Computed values

At the DFT (r2SCAN) level, a vacancy of Cd next to a vacancy of Cd in zinc-blende CdTe [F-43m] (charge -2, atom: Te with 1 Te at 2.81 Å and 2 Cd at 2.89 Å, 2.1 Å from the defect) shows a QTAIM atomic charge of Te in the ground state of -0.22 e and a change in Te Bader charge relative to the perfect crystal of 0.38 e. According to r2SCAN+rVV10, Fe_3 on clean Si(100)-p(2×2) with buckled dimers (remark: this method missed its lab check; reactions weren't searched for, so a lower one may exist) has an energy difference E(surface bonds broken) − E(lowest intact form) of -0.85 eV. According to optB88-vdW on rev-vdW-DF2 geometries, an ordered monolayer of the aminosilane C12H29NSi (O-H* + R-SiMe2(NMe2) → O-SiMe2R* + HNMe2, R = octyl) on OH-saturated 4H-SiC(0001), each outermost Si carrying one OH (remark: not checked against measurements; on the hexagonally stacked one of this polytype's two terraces; a small difference, which magnifies errors) has a grafting energy per additional molecule between grafting densities of 2.04 and 2.44 nm⁻² (negative = favourable) of 0.4 eV and a grafting energy per additional molecule between grafting densities of 2.44 and 3.05 nm⁻² (negative = favourable) of -1.5 eV. According to hybrid DFT (HSE06), platinum incorporated on the zirconium sublattice (Pt_Zr) in monoclinic zirconia (charge +2, spin 1, about C1 symmetry, nucleus: O with 1 Pt at 1.96 Å and 2 Zr at 2.36 to 2.42 Å, with the most spin) (remark: a lower, rearranged state exists) has a principal component of A(¹⁷O) with the smallest absolute value of 28.3 MHz, an intermediate-magnitude principal value of the ¹⁷O hyperfine tensor of 32.0 MHz, a ¹⁷O HFC principal value A_ii (greatest in magnitude) of -144 MHz and a core-polarization contribution to the ¹⁷O isotropic hyperfine coupling constant of 50.8 MHz. According to DD-PBE0 on HSE06 geometries, a hydrogen–silicon defect pair (H_i–Si_Hf) in hafnon (hafnium silicate) (charge 0, spin 1/2, about C1 symmetry, nucleus: O with 2 Si at 1.66 to 1.68 Å and 1 Hf at 2.31 Å, 1.68 Å from the atom with the most spin) (remark: this charge is never the stable one) has a ¹⁷O isotropic hyperfine coupling constant of -50.6 MHz, a ¹⁷O anisotropic hfi parameter (A∥ − a)/2 of -7.15 MHz, a ¹⁷O quadrupole coupling constant of -5.04 MHz and an atomic spin population (Voronoi partitioning) of 0.041 electrons. At the DFT (r2SCAN) level, an O atom (bonded to 1 In, 1 Ga and 1 Zn; 3.22 Å from the defect) at an O vacancy (charge +2; the missing O was bonded to 2 In and 2 Ga; nearest metals In at 2.2 Å, Ga at 2.3 Å, Ga at 2.4 Å, In at 2.7 Å and Ga at 3.3 Å) in am-InGaZnO4 (remark: such values missed their lab check; a learned potential made the glass; the sign means little, as η is near 1) shows a ¹⁷O quadrupolar coupling constant C_Q of 4.06 MHz and a quadrupole asymmetry parameter η of 0.94. According to DFT (r2SCAN), Ru substituting for Al at the Σ3 (112)[1-10] symmetric tilt grain boundary in L12 Al3Sc (substituting on the most open Al site, one solute atom per 1.64 nm²) (remark: not checked against measurements) has a solute binding energy relative to a substitutional site in bulk Al3Sc, negative if bound of 0.54 eV. According to LAK on r2SCAN geometries, an O atom (bonded to 2 Ga and 2 Zn; 3.89 Å from the defect) at interstitial H (charge -1; as a hydroxyl; nearest metals Ga at 2.4 Å, Ga at 2.6 Å, Zn at 2.7 Å, Ga at 2.8 Å and Ga at 2.8 Å) in a-Ga-Zn-O (cation ratio Ga:Zn = 1:1) (remark: such values missed their lab check; a learned potential made the glass; metals trap two of the electrons) has a ¹⁷O quadrupolar coupling constant C_Q of 3.07 MHz. At the r2SCAN with HSE06 band edges level, lead incorporated on the titanium sublattice (Pb_Ti) in rhombohedral barium titanate [R3m, rhombohedral] (remark: such peaks were too low in GaN) shows a luminescence peak if a centre of charge -2 captures a hole radiatively of 1.99 eV. At the r2SCAN molecular dynamics level, one impact of a neutral 25 eV Ar atom on a-Al2O3 with F (reconstructed) (incident along the surface normal, aim point 0.1 Å from the topmost Al, trajectory 0.84 Å from F (1.3 Å above the top) and 0.10 Å from a top Al, T = 0 K, depth measured down from the topmost host atom (negative above)) (remark: one trajectory, not a mean; a learned potential made the glass) shows a projectile depth in the 63.4 fs snapshot of -1.21 Å, a projectile depth in the 91.9 fs snapshot of -1.49 Å, a projectile depth in the 120.9 fs snapshot of -1.96 Å, a projectile depth in the 146 fs snapshot of -2.41 Å and a projectile depth in the 173.7 fs snapshot of -2.91 Å. At the rev-vdW-DF2 level, the band of the Si-N stretch of NH2 bonded to Si (mixed with the rock of CH3 bonded to Si; one mode per cell) at the reacting site after the step N-H* + SiMe3Cl → N-SiMe3* + HCl on β-Si3N4(0001) with 6.0 NH2/nm² and 6.0 NH/nm² (simulation cell of 1.5 nm²) (remark: the product may have lower forms) shows a d_avg of the bonds involved in the stretching mode of 1.735 Å. According to r2SCAN with HSE06 band edges, phosphorus incorporated on the oxygen sublattice (P_O) in beta-gallium oxide [C2/m, monoclinic] (Wyckoff letter i, multiplicity 4, bonded to 3 Ga, mean bond length 1.87 Å) (remark: this method missed its lab check) has a most positive stable charge of 7 e. According to ωB97M-V//ωB97X-D3(BJ), the gas-phase protolysis RuCl4 + CH3CH(CH3)OH → Ru(CH3CH(CH3)O)Cl3 + HCl (remark: this method missed its lab check on activation energies; the saddle lies below the separated products; a ground state's spin is unsure) has a H(TS) − H(separated reactants) at 298 K on the singlet (S = 0) surface of 0.1 kJ mol⁻¹. According to ωB97M-V/C-PCM//B3LYP-D4, the reaction HF + Sc(OH)2(NHScF(OH)(H2O))(H2O) → Sc(OH)2(NH2)(H2O) + ScF2(OH)(H2O) in water (in pure water, 1 M undissociated molecules, continuum solvation only) (remark: checked against only a few measurements) has a change in Gibbs energy on reaction at 25 °C of -110.2 kJ mol⁻¹. According to r2SCAN+rVV10//rev-vdW-DF2, the conversion of adsorbed N2H4 to adsorbed NH2NH plus adsorbed hydrogen on Rh(111) covered beforehand by 1.3 hfac per nm² (1.57 nm² cell, hfac: hexafluoroacetylacetonate) (remark: not checked against measurements; the slab's lower magnetic state isn't used) has a reaction energy relative to isolated adsorbed species, without coadsorbate interactions of -0.17 eV. At the DFT (r2SCAN) level, a silicon–silicon defect pair (Si_Hf–Si_Hf) in monoclinic hafnium oxide (charge +1, C1 symmetry, atom: the defect's Si with the longer distance to its nearest O, with 5 O as neighbours) shows an on-site force constant along the stiffest axis (all other atoms fixed) of 31.3 eV/Å², a self-force constant along the middle principal axis with the rest of the lattice frozen of 25.0 eV/Å² and an on-site force constant along the softest direction (all other atoms fixed) of 18.7 eV/Å². According to r2SCAN+rVV10, polar orthorhombic HfO2 (space group 29) with cation-site Al at 12.5% and compensating O vacancies on 3.12% of the O sublattice ((001) thin film, in-plane biaxial strain -2%, one Hf28Al4O62 quasirandom supercell, homogeneous ferroelectric switching along the polar/spacer layer-exchange path) (remark: a more distorted form of the stress-free polar phase is lower) has a transition-state cell volume normalized per cation site of 31.88 Å^3 and a theoretical E_gap (at the transition state) of 4.5 eV. According to r2SCAN+rVV10, tetragonal P42/nmc ZrO2 with Nd substituting 6.25% of the cation sites and charge-compensating vacancies on 1.56% of the O sites (epitaxially strained to the (001) plane of the polar phase at -2% biaxial strain, in its own lowest-energy orientation, single Zr30Nd2O63 SQS) has a Bader charge of Nd (average) of 2.22 e, a Bader charge of Zr (average) of 2.69 e and a Bader charge of O (average) of -1.35 e. According to ωB97X-D3(BJ), the protolytic elimination of CH4 from Sn(CH3)4 + CH3OH to form Sn(CH3O)(CH3)3 in the gas phase has a ΔS_rxn at 298 K and 1 bar of -3.9 J/(mol K) and a zero-point vibrational energy contribution to the heat of reaction of -2.9 kJ mol⁻¹. According to ωB97X-D3(BJ), the reactant complex of the gas-phase protolysis Ga(C2H5)3 + CH3SH → Ga(C2H5)2(CH3S) + C2H6 (singlet) has a relative entropy at 298 K and 1 bar (vs. separated reactants) of -165.6 J/(mol K) and a Hirshfeld partial charge summed over the first reactant's atoms of -0.25 e. According to HISS, a Ga vacancy near the interface of SiO2 on the polar faces of Al0.25Ga0.75N (5.8 Å into the Al0.25Ga0.75N from interface 1, the metal face, (0001), of Al0.25Ga0.75N against SiO2, at a site bonded to 4 N) (remark: one site in one model; the defect moves or rebonds away from this site; a broken-symmetry spin state; the same calculation in HSE06 missed its lab check) has an effective correlation energy U for defect charge q = +1 of 0.94 eV. According to rev-vdW-DF2//r2SCAN+rVV10, the reaction Al(CH3COO)2* + F* + CH3COOH(g) → Al(CH3COO)3* + HF(g) at a top Al atom (originally bonded to 5 F) on α-AlF3(01-12), five-coordinated site (cell area 1.92 nm²) (remark: not checked against measurements; a state may be metastable) has a reaction energy of the ligand's uptake of 0.78 eV. According to DD-PBE0 on HSE06 geometries, a nitrogen–nitrogen defect pair (N_O–N_O) in rutile tin dioxide (charge +2, spin 1, about C1 symmetry, nucleus: Sn with 4 O at 1.94 to 2.08 Å and 2 N at 2.12 to 2.41 Å, 2.12 Å from the atom with the most spin) has an atomic spin population (Voronoi partitioning) of 0.028 electrons. According to LAK on r2SCAN geometries, B-doped InGaZnO4 (R3m, 6.25% of In sites, 7.7×10²⁰ cm⁻³) (separate Ga and Zn layers, neutral dopants (periodic supercell), pristine r2SCAN lattice, site symmetry 3m, spin-orbit coupling excluded) (remark: not checked against measurements; another form is close in energy, and other methods may prefer it) has a cell volume times rms matrix element of the dopant potential between conduction states separated by 0.60 Å⁻¹ and lying 1.09 eV from the band edge of 66 eV Å³. According to r2SCAN+rVV10, a freestanding (110)-oriented film of rocksalt ZnO (Fm-3m, 10 cation layers thick) ((2×2) surface cell of 51 Å², 5 H2O adsorbed per side) (remark: not checked against measurements) has a cation sublattice layer spacing L1–L2 (L1 at the surface, both faces averaged) of 1.661 Å, a cation sublattice layer spacing L2–L3 (L1 at the surface, both faces averaged) of 1.447 Å, a cation sublattice layer spacing L3–L4 (L1 at the surface, both faces averaged) of 1.534 Å, a cation sublattice layer spacing L4–L5 (L1 at the surface, both faces averaged) of 1.491 Å and a cation sublattice layer spacing L5–L6 (L1 at the surface, both faces averaged) of 1.518 Å. According to transition-state theory on r2SCAN+rVV10, the etch step (*O)3Si(NH2) + H2O(g) → (*O)3Si(OH) + NH3(g) (H2O replacing NH2) on α-cristobalite SiO2(101) with 4.9 NH2 per nm² (1.63 nm² cell) (remark: this method missed its lab check on barriers; the surface is metastable, as it has a lower form) has a common logarithm of the rate in s⁻¹ per empty site for crossing the barrier from the gas at 1 Torr and 25 °C of -12.1, a common logarithm of the rate in s⁻¹ per empty site for crossing the barrier from the gas at 1 Torr and 250 °C of -6.2, a common logarithm of the rate in s⁻¹ per empty site for crossing the barrier from the gas at 1 Torr and 600 °C of -3.0, a log₁₀ of the surface reaction rate constant k (s⁻¹) from the adsorbed state at 25 °C of -10.6, a log₁₀ of the surface reaction rate constant k (s⁻¹) from the adsorbed state at 250 °C of -1.1 and a log₁₀ of the surface reaction rate constant k (s⁻¹) from the adsorbed state at 600 °C of 4.0. At the RPBE level, a single Nb adatom on the Ni(100) surface (remark: the same calculation in r2SCAN+rVV10 missed its lab check on barriers) shows an E_d (hopping, easiest direction) of 0.924 eV and an adatom–substrate atom exchange barrier of 0.851 eV. According to HSE06 on r2SCAN geometries, an O atom (bonded to 4 In; 3.66 Å from the defect) at interstitial H (charge -1; as H on metal; nearest metals Zn at 1.8 Å, In at 2.0 Å, In at 3.3 Å, In at 3.3 Å and In at 3.4 Å) in a-In-Zn-O (cation ratio In:Zn = 5:1) (remark: such values missed their lab check; a learned potential made the glass; usually not the lowest form at this charge) has a ¹⁷O quadrupolar coupling constant C_Q of 2.46 MHz. At the DFT (r2SCAN) level, an O atom (bonded to 1 In and 2 Ga; 2.96 Å from the defect) at an O vacancy holding one H (charge +1; as H on metal; the missing O was bonded to 3 Ga; nearest metals Ga at 1.9 Å, Ga at 2.1 Å, Ga at 2.4 Å, Ga at 3.4 Å and Ga at 3.6 Å) in amorphous In-Ga oxide (In:Ga = 1:5) (remark: not checked against measurements; a learned potential made the glass; includes a lasting rearrangement of the glass; without the cell's charged background, about 0.2 eV higher per unit of positive charge; with the core hole its sign may differ) shows a ΔE_B(O 1s, initial state) with respect to the pristine-film O average of -0.11 eV and an initial-state oxygen 1s core-electron binding energy minus that of the same atom without the defect of -0.12 eV. According to LAK on r2SCAN geometries, an O atom (bonded to 1 In, 1 Ga and 2 Zn; 2.22 Å from the defect) at an O vacancy (charge +2; the missing O was bonded to 1 In and 2 Ga; nearest metals Ga at 1.9 Å, Ga at 2.1 Å, In at 2.1 Å, In at 3.3 Å and Ga at 3.5 Å) in In-Ga-Zn oxide (amorphous, 3:2:1 metal atomic ratio) (remark: such values missed their lab check; a learned potential made the glass; includes a lasting rearrangement of the glass) has a ¹⁷O quadrupolar coupling constant C_Q of 3.47 MHz. According to harmonic transition-state theory on r2SCAN+rVV10//rev-vdW-DF2, CH3CH2I(ads) → CH2CH2I(ads) + H(ads) on Ru(0001) with 0.6 nm⁻² of preadsorbed para-cymene (1.59 nm² cell, cymene: p-cymene) (remark: the same calculation in rev-vdW-DF2 missed its lab check on clean surfaces' barriers; any barrier to entering the layer is left out; the saddle is mainly another motion than the bond's breaking; may be too fast, as any rise to the separated fragments isn't counted; a reactant or product has no intact minimum; further bonds break past the saddle) has a log10 of the reactive sticking coefficient at 300 °C, neglecting site blocking by the layer of 0.0. At the r2SCAN+rVV10 level, vacancy-compensated Si-doped Al0.75Sc0.25N in the layered hexagonal phase, kept flat, with 6.25% Si and 2.08% vacancies per cation site (in-plane cell vectors of the wurtzite phase's (0001) plane scaled by +2% biaxial strain, one special quasi-random Al32Sc12Si3N48 cell) shows an average volume per cation of 20.42 Å^3, a c-to-a ratio of 1.340 and a half the trace of the in-plane stress tensor (tensile positive) of -13.8 GPa.